Crystal	Symmetry	System	Theory	D(E) averaged from about 0.4 eV below to about 0.4 eV above EF [states/eV per atom]	Electron spin polarization in an energy window around EF [%]	M_tot per cell [Bohr magnetons]	max. atomic spin moment ms [Bohr magnetons]
corundum-type V2O3	R-3c	Pt substituting for V, 1 in 16	GAM	0.671	93.73	27	1.987